DFT results

rock-salt lutetium bismuthide (space group Fm-3m), structure optimized with r2SCAN by r2SCAN+SOC + Boltzmann transport with a constant relaxation time (remark: the same calculation in r2SCAN missed its lab check on Hall coefficients for a constant mean free path; without dispersion, so weakly bound layers or chains may lie too far apart; the mean Hall coefficient's sign depends on the scattering that is assumed) -> weak-field ordinary Hall coefficient at 295 K 7.53 ×10⁻¹⁰ m³/C
2H-MoSe2 (P63/mmc) with Re on 12.5% of the Mo sites (2.0×10²¹ cm⁻³), bulk layered crystal, periodic array of neutral dopants, at the undoped r2SCAN+rVV10 lattice, no spin-orbit coupling by TASK on r2SCAN+rVV10 geometries (remark: the same calculation in HSE06 missed its lab check) -> computed E_g(doped) − E_g(undoped), taken between host-like band edges 0.001 eV
the gas-phase dissociative electron attachment e⁻ + GeCl2(C2H4) → GeCl(C2H4)⁻ + Cl by B2GP-PLYP-D3(BJ)//ωB97X-D3(BJ) (remark: not checked against measurements) -> 0 K thermochemical threshold energy 1.73 eV
beta-gallium oxide (space group C2/m), vacancy-C pair (v_O–C_O), charge 0, on the Ga site with 4 O at 1.84 to 1.87 Å, the O site with 3 Ga at 1.84 to 1.94 Å and the O site with 4 Ga at 1.87 to 2.07 Å, atom: C with 4 Ga at 1.92 to 1.96 Å, part of the defect by r2SCAN ΔSCF (remark: such values missed their lab check; less sure, as charge may have moved towards the hole) -> C 1s XPS chemical shift vs. interstitial C (q = +4) -10.56 eV, final-state screening term in ΔE_B(C 1s) relative to C_i(q = +4) -1.28 eV
one Pd atom on free-standing monolayer 1H-MoSe2 with a vacancy of one Mo and three of its Se neighbours (cut from the upper face) by r2SCAN+rVV10 (remark: this method missed its lab check) -> E_b at the lowest-energy site, relative to the free atom (positive = bound) 5.01 eV, relative energy of the permeation transition state (reference: isolated atom) -4.44 eV, energy at the most stable site relative to bulk Pd -0.57 eV, energy at the through-sheet saddle point with respect to bulk palladium 0.00 eV, ΔE_min (ref. adatom on pristine sheet) -2.52 eV, energy relative to an adatom on the pristine sheet at the transition state for passing through -1.95 eV
Os (space group P63/mmc), free-standing 0.48 nm diameter [10-10] nanowire, 6 atoms per repeat by DFT (r2SCAN) (remark: this method missed its lab check on elements' work functions; magnetic here, unlike the bulk, perhaps spuriously) -> work function Φ 4.67 eV
gaseous ZrCp(NMe2)2, name: (cyclopentadienyl)bis(dimethylamido)zirconium by ωB97M-V without VV10//ωB97X-D3(BJ) (remark: not checked against measurements) -> orientationally averaged static electronic polarizability 25.3 Å³
the gas-phase dissociative ionization e⁻ + P(tBu)Cl2 → PCl2 + tBu⁺ + 2 e⁻ by B2GP-PLYP-D3(BJ)//ωB97X-D3(BJ) (remark: not checked against measurements) -> 0 K thermochemical threshold energy 9.44 eV